Crystal & Case & Theory & Remark & Average bond length for the stretching mode [Å] \\
\hline
α-cristobalite SiO2(101) with 4.9 single silanols per nm² & band of the Si-O stretch of O bonded to Si and Zr (mixed with the Zr-O stretch of O bonded to Si and Zr; one mode per cell) at the reacting site after the step O-SiMe3* + ZrCl4 → O-ZrCl3* + SiMe3Cl (earlier: SiMe3(NMe2) binds at O-H and loses NMe2 as HNMe2), 1.6 nm² cell & rev-vdW-DF2 & the product may have lower forms & 1.635 \\